First-principles data

- orthorhombic CuPd3Zn [#63], (0 0 1) facet, film thickness 8.1 Å: HISS average DOS within approximately ±0.2 eV of the Fermi level 0.196 states/eV per atom
- hexagonal LaSiZn [#187], (11-20) facet, film thickness 23.0 Å: rev-vdW-DF2 average DOS within approximately ±0.2 eV of the Fermi level 0.843 states/eV per atom
- HfTiNi2 [R-3m], (11-20) surface, 4.1 Å film: r2SCAN+rVV10 average DOS within approximately ±0.2 eV of the Fermi level 1.024 states/eV per atom
- trigonal Cu2Pt3 [#164]: PBEsol average DOS within approximately ±0.2 eV of the Fermi level 0.808 states/eV per atom, G_VRH 78.54 GPa, Young's modulus (Voigt–Reuss–Hill average) 212.5 GPa, elastic stiffness c11 411.8 GPa, elastic stiffness c12 181.9 GPa, elastic stiffness c13 155.8 GPa
- ScNi, (110) film, about 9 Å thick, with Pd for the outermost Ni: LDA average DOS within approximately ±0.2 eV of the Fermi level 0.697 states/eV per atom
- tetragonal HfSb2ScTi2 [#107], (1 0 0) facet, film thickness 5.9 Å: r2SCAN average DOS within approximately ±0.2 eV of the Fermi level 1.466 states/eV per atom
- rhombohedral Cu3Pt [#166], (11-20) facet, film thickness 6.6 Å: r2SCAN (remark: doubtful: the k-mesh, or the interpolation on it, may be too coarse) average DOS within approximately ±0.2 eV of the Fermi level 0.474 states/eV per atom
- orthorhombic CaLa2Zn [#71], (0 0 1) facet, film thickness 18.4 Å: r2SCAN average DOS within approximately ±0.2 eV of the Fermi level 1.241 states/eV per atom
- orthorhombic BiMg5Rh6 [#65], (0 1 0) facet, film thickness 6.6 Å: r2SCAN average DOS within approximately ±0.2 eV of the Fermi level 0.620 states/eV per atom
- AgGaSc, thin (100)-oriented layer, ~9 Å slab cut parallel to the {11-20} planes of the hexagonal parent structure: BEEF-vdW average DOS within approximately ±0.2 eV of the Fermi level 0.749 states/eV per atom
- monoclinic Mo8NbW2 [#12], (0 0 1) facet, film thickness 11.9 Å: r2SCAN+SOC average DOS within approximately ±0.2 eV of the Fermi level 0.636 states/eV per atom
- tetragonal CuPt2Ti [#123], (1 1 0) facet, film thickness 9.1 Å: r2SCAN average DOS within approximately ±0.2 eV of the Fermi level 0.369 states/eV per atom
- tetragonal GaRhZr4 [#97], (1 0 0) facet, film thickness 13.3 Å: r2SCAN average DOS within approximately ±0.2 eV of the Fermi level 0.928 states/eV per atom
- hexagonal PtSrZn [#194]: r2SCAN average DOS within approximately ±0.2 eV of the Fermi level 0.370 states/eV per atom
- orthorhombic Al2As2GaP [#71], (0 0 1) facet, film thickness 17.0 Å: LDA average DOS within approximately ±0.2 eV of the Fermi level 0.422 states/eV per atom
- In8Zn, thin (100)-oriented layer, thickness ≈ 10 Å, indexed as {110} in the underlying cubic cell, Mg substituted for the outermost In: r2SCAN average DOS within approximately ±0.2 eV of the Fermi level 0.349 states/eV per atom
- hexagonal GeRhTi [#194]: HSE06 average DOS within approximately ±0.2 eV of the Fermi level 0.458 states/eV per atom
- SrCaAuAl [Amm2]: BLYP average DOS within approximately ±0.2 eV of the Fermi level 0.844 states/eV per atom, ⟨vF⟩ 3.905 10⁵ m/s
- MnCo2Al, (110) film, about 10 Å thick: PBEsol average DOS within approximately ±0.2 eV of the Fermi level 0.895 states/eV per atom, spin polarization P close to the Fermi level 36.53 %, largest local magnetic moment (spin contribution) 3.007 Bohr magnetons
- TaIr5 [Cmmm], (010) surface, 5.8 Å film: vdW-DF2 average DOS within approximately ±0.2 eV of the Fermi level 1.039 states/eV per atom
- BaPtAl2 [Cmcm], (001) surface, 7.3 Å film: PBEsol (remark: doubtful) average DOS within approximately ±0.2 eV of the Fermi level 0.720 states/eV per atom
- tetragonal Ba3O2 [#109], (1 1 0) facet, film thickness 10.9 Å: r2SCAN average DOS within approximately ±0.2 eV of the Fermi level 0.503 states/eV per atom
- orthorhombic CHfTi2 [#65], (1 0 0) facet, film thickness 6.9 Å: HSE06 average DOS within approximately ±0.2 eV of the Fermi level 0.736 states/eV per atom
- tetragonal LaP2PdRh [#129], (1 0 0) facet, film thickness 4.2 Å: LDA average DOS within approximately ±0.2 eV of the Fermi level 0.896 states/eV per atom